Simulation summary

Ti2TaW2Mo4 (C2/m), (100) surface, 12.7 Å film / r2SCAN / nearest-neighbor distance averaged over all atoms: 2.649 Å / vertical distance between the film's topmost and bottommost nuclei: 11.72 Å / shortest nearest-neighbor distance: 2.498 Å
La3ZnIn2 (P4/mmm, no. 123), (110) slab, 10.6 Å film / r2SCAN / nearest-neighbor distance averaged over all atoms: 3.275 Å / vertical distance between the film's topmost and bottommost nuclei: 8.420 Å / shortest nearest-neighbor distance: 3.120 Å
CaRh2Ge2 (P4/nmm, no. 129), (100) slab, 4.2 Å film / r2SCAN / nearest-neighbor distance averaged over all atoms: 2.518 Å / vertical distance between the film's topmost and bottommost nuclei: 2.166 Å / shortest nearest-neighbor distance: 2.398 Å
Au3In, (001) film, about 10 Å thick, with Sn for the outermost In / PBEsol / nearest-neighbor distance averaged over all atoms: 2.825 Å / geometric thickness (center to center of the outermost atoms): 8.300 Å / first-neighbor distance from a substitutional site to the film's host atoms: 2.846 Å
Zr3Ni2Si4 (C2/m, no. 12), (110) slab, 10.8 Å film / r2SCAN / nearest-neighbor distance averaged over all atoms: 2.390 Å / vertical distance between the film's topmost and bottommost nuclei: 9.529 Å / shortest nearest-neighbor distance: 2.197 Å
VCo3Ga2 (P4/mmm), (110) surface, 5.7 Å film / r2SCAN (remark: doubtful) / nearest-neighbor distance averaged over all atoms: 2.430 Å / vertical distance between the film's topmost and bottommost nuclei: 4.291 Å / shortest nearest-neighbor distance: 2.367 Å
CmPd3 (Pm-3m, no. 221), (111) slab, 9.4 Å film / PBEsol (remark: not the ground state) / nearest-neighbor distance averaged over all atoms: 2.819 Å / vertical distance between the film's topmost and bottommost nuclei: 7.267 Å / shortest nearest-neighbor distance: 2.802 Å
Ca4La (R-3m, no. 166), (11-20) slab, 7.6 Å film / r2SCAN / nearest-neighbor distance averaged over all atoms: 3.669 Å / vertical distance between the film's topmost and bottommost nuclei: 5.780 Å / shortest nearest-neighbor distance: 3.090 Å
In2AlN3 (P-3m1, no. 164), (10-10) slab, 10.9 Å film / r2SCAN / nearest-neighbor distance averaged over all atoms: 2.102 Å / vertical distance between the film's topmost and bottommost nuclei: 10.21 Å / shortest nearest-neighbor distance: 1.888 Å
BaSrAl2 (Cmcm, no. 63), (110) slab, 8.8 Å film / r2SCAN / nearest-neighbor distance averaged over all atoms: 3.008 Å / vertical distance between the film's topmost and bottommost nuclei: 8.122 Å / shortest nearest-neighbor distance: 2.538 Å
Mn2As2O7 (C2/m), (110) surface, 5.2 Å film / HSE06 (remark: not the ground state) / nearest-neighbor distance averaged over all atoms: 1.754 Å / vertical distance between the film's topmost and bottommost nuclei: 4.214 Å / shortest nearest-neighbor distance: 1.663 Å
SrCuMnGe2 (I-4m2, no. 119), (100) slab, 4.2 Å film / PBEsol / nearest-neighbor distance averaged over all atoms: 2.544 Å / vertical distance between the film's topmost and bottommost nuclei: 2.945 Å / shortest nearest-neighbor distance: 2.394 Å
Sc5IrPt4 (P4/mmm, no. 123), (101) slab, 12.8 Å film / r2SCAN / nearest-neighbor distance averaged over all atoms: 2.721 Å / vertical distance between the film's topmost and bottommost nuclei: 11.98 Å / shortest nearest-neighbor distance: 2.566 Å
In2SnSe (I-42d, no. 122), (110) slab, 6.7 Å film / r2SCAN / nearest-neighbor distance averaged over all atoms: 2.754 Å / vertical distance between the film's topmost and bottommost nuclei: 6.078 Å / shortest nearest-neighbor distance: 2.690 Å
Pt2Al, slab cut parallel to the (100) plane, about 11 Å thick, with Pd for the outermost Pt / PBEsol / nearest-neighbor distance averaged over all atoms: 2.558 Å / geometric thickness (center to center of the outermost atoms): 10.03 Å / first-neighbor distance from a substitutional site to the film's host atoms: 2.642 Å
Ba4Ag2N (P21/m), (010) surface, 7.7 Å film / r2SCAN / nearest-neighbor distance averaged over all atoms: 2.580 Å / shortest nearest-neighbor distance: 2.419 Å
MgZn2SSe2 (I-4m2, no. 119), (100) slab, 4.0 Å film / HSE06 / nearest-neighbor distance averaged over all atoms: 2.344 Å / vertical distance between the film's topmost and bottommost nuclei: 3.870 Å / shortest nearest-neighbor distance: 2.254 Å
Zr2TaGe6 (C222, no. 21), (001) slab, 13.9 Å film / r2SCAN / nearest-neighbor distance averaged over all atoms: 2.720 Å / vertical distance between the film's topmost and bottommost nuclei: 11.65 Å / shortest nearest-neighbor distance: 2.688 Å
CaAuBi (F-43m), (110) surface, 19.4 Å film / r2SCAN / nearest-neighbor distance averaged over all atoms: 2.941 Å / vertical distance between the film's topmost and bottommost nuclei: 17.46 Å / shortest nearest-neighbor distance: 2.804 Å
LiScPdSn (F-43m, no. 216), (110) slab, 11.4 Å film / r2SCAN / nearest-neighbor distance averaged over all atoms: 2.704 Å / vertical distance between the film's topmost and bottommost nuclei: 12.02 Å / shortest nearest-neighbor distance: 2.620 Å
TiAs (P213, no. 198), (001) slab, 5.0 Å film / r2SCAN / nearest-neighbor distance averaged over all atoms: 2.602 Å / vertical distance between the film's topmost and bottommost nuclei: 3.262 Å / shortest nearest-neighbor distance: 2.602 Å
SrCaMgAsSb (Cmc21, no. 36), (110) slab, 8.7 Å film / HSE06 / nearest-neighbor distance averaged over all atoms: 2.752 Å / vertical distance between the film's topmost and bottommost nuclei: 7.840 Å / shortest nearest-neighbor distance: 2.559 Å
LaPdAg2In4 (R-3m, no. 166), (10-10) slab, 5.4 Å film / r2SCAN / nearest-neighbor distance averaged over all atoms: 2.874 Å / vertical distance between the film's topmost and bottommost nuclei: 5.150 Å / shortest nearest-neighbor distance: 2.731 Å
SrAgO2 (C2/m, no. 12), (110) slab, 20.0 Å film / r2SCAN / nearest-neighbor distance averaged over all atoms: 2.151 Å / vertical distance between the film's topmost and bottommost nuclei: 19.19 Å / shortest nearest-neighbor distance: 1.957 Å